Computed values

We ran hybrid DFT (HSE06) on a defect pair of Ta replacing Hf and Sc replacing Hf (TaHf–ScHf) in ordered Hf$_{0.5}$Zr$_{0.5}$O$_{2}$ (Pc) (polar orthorhombic phase, Hf and Zr in alternate (001) planes, charge +1, spin 1/2, about C1 symmetry, nucleus: Ta with 7 O at 1.92 to 2.24 Å, part of the defect, 4.35 Å from the atom with the most spin) (remark: transition-metal guests' couplings missed their lab check; the PAW potential made test molecules' isotropic parts too large; the isotropic part lacks core polarization; in a test radical the isotropic part was over 25% off the all-electron value) and found that its ¹⁸¹Ta isotropic hyperfine constant a is 1.26 MHz.